HSE06 predicts that Ca on Al's site next to Ge on Al's site in wurtzite AlN [P63mc] (charge -1, spin 1/2, about C1 symmetry, nucleus: N with 3 Al at 1.86 to 1.87 Å and 1 Ge at 1.97 Å, 1.97 Å from the atom with the most spin) (remark: this charge is never the stable one) has an isotropic hyperfine parameter A_iso of ¹⁴N of 69.9 MHz, a ¹⁴N dipolar HFCC A_dip (A∥ = A_iso + 2A_dip) of 7.06 MHz, a ¹⁴N quadrupole coupling constant e²qQ/h of 1.22 MHz, a η of 0.67, a net unpaired spin inside the atomic Voronoi polyhedron of 0.154 electrons and a s contribution to the site's PAW-sphere spin magnetisation of 0.023 electrons.